Simulation summary

PBEsol gives tetragonal Ba2HfO6Zr (space group P4/mmm) (+2.25% uniaxial strain along [001]) a lowest optical phonon at the zone centre (negative if imaginary) of 82.51 cm⁻¹ and a mean electronic relative permittivity of 4.835.

LAK gives cubic O3SrTi a lowest optical phonon at the zone centre (negative if imaginary) of -97.58 cm⁻¹.

PET-OMat-S (machine-learned potential) predicts that Li3NbS4 (space group P-43m) (+2.25% biaxial strain in the (001) plane) has a lowest optical phonon at the zone centre (negative if imaginary) of 89.52 cm⁻¹.

PBEsol gives fluorite-type In2Pt a lowest optical phonon at the zone centre (negative if imaginary) of 139.1 cm⁻¹.

LDA predicts that tetragonal AsLaO4 (space group I41/amd) (at 16 GPa) has a lowest optical phonon at the zone centre (negative if imaginary) of -115.0 cm⁻¹, a mean electronic relative permittivity of 3.773, a long-wavelength refractive index (mean over directions) of 1.942 and a birefringence (extraordinary less ordinary index) of 0.067.

GFN1-xTB (tight binding) predicts that tetragonal ordered GaP0.5As0.5 (space group P-4m2) has a lowest optical phonon at the zone centre (negative if imaginary) of 59.41 cm⁻¹.

MACE-MPA-0 (machine-learned potential) gives cubic K2O6SbTa (space group Fm-3m) a lowest optical phonon at the zone centre (negative if imaginary) of 144.1 cm⁻¹.

PBE gives Ru (space group P63/mmc) a lowest optical phonon at the zone centre (negative if imaginary) of 105.1 cm⁻¹.